Computed values

Calculations on Mg3CdNi2Te6 (space group Pm) with SevenNet-l3i5 (machine-learned potential) yield a volume of 30.0 Å³ per atom.